DFT results

With LAK on r²SCAN geometries, we obtain for α-phase Ga<sub>2</sub>O<sub>3</sub> (space group R-3c) with 3.12% of the Ga atoms replaced by Nb (1.3×10²¹ cm⁻³) (periodic neutral impurities, r2SCAN lattice of the undoped host, spin-orbit coupling neglected) (remark: not checked against measurements) a supercell magnetic moment per dopant atom of 1.93 Bohr magnetons, an atom-resolved magnetic moment M(Nb) of 1.48 Bohr magnetons and a magnetic moment on the atoms neighboring Nb of 0.06 Bohr magnetons. With TASK on r²SCAN+rVV10 geometries, we obtain for 2H-stacked MoSe<sub>2</sub> (P63/mmc) in which iron substitutes for 4.17% of the molybdenum atoms (impurity density 6.7×10²⁰ cm⁻³) (bulk, neutral dopants in a periodic supercell, pristine r2SCAN+rVV10 lattice constants, C2v site symmetry, SOC neglected) (remark: not checked against measurements; another form is close in energy, and other methods may prefer it) a supercell magnetic moment per dopant atom of 2 Bohr magnetons, an atom-resolved magnetic moment M(Fe) of 2.39 Bohr magnetons and a magnetic moment on the atoms neighboring Fe of -0.38 Bohr magnetons.